Simulation summary

HSE06 run on C vacancy near the interface of SiO2 on 4H-SiC(11-20), 3.8 Å past interface 1 into 4H-SiC, position bonded to 4 silicon atoms (remark: one site in one model; this method missed its lab check) finished: vertical level above valence band of 4H-SiC (charge +1 to 0) = 2.38 eV, relaxation energy after the vertical transition (charge +1 to 0) = 0.72 eV, vertical level above valence band of 4H-SiC (charge 0 to +1) = 0.90 eV, relaxation energy after the vertical transition (charge 0 to +1) = 0.76 eV, mass-weighted displacement ΔQ between the charge states (+1/0) = 2.2 amu^½ Å